We ran ωB97X-D3(BJ) on gaseous VEt4⁻ (triplet, anion of: tetraethylvanadium) and found that its q_Hirshfeld(V) is 0.32 e, its Hirshfeld partial charge of each Et group is -0.33 e, its Hirshfeld atomic spin population of vanadium is 1.90 and its Hirshfeld spin population on each ethyl ligand is 0.03.